DFT results

## CuZr4Te8 (space group F-43m)
r²SCAN+rVV10 results
real part ε1 of the complex permittivity for 633 nm light: 0.88
imaginary part of the dielectric function at 633 nm: 9.1

## tetragonal ordered Ba0.2Sr0.8In (space group P4/mmm)
r²SCAN results
number of 5p electrons per barium atom in filled states: 6.0
centroid of the occupied Ba 5p PDOS (EF = 0): -14.14 eV
number of 5s electrons per indium atom in filled states: 1.7
centroid of the occupied In 5s PDOS (EF = 0): -5.13 eV
number of 5p electrons per indium atom in filled states: 2.6
centroid of the occupied In 5p PDOS (EF = 0): -1.23 eV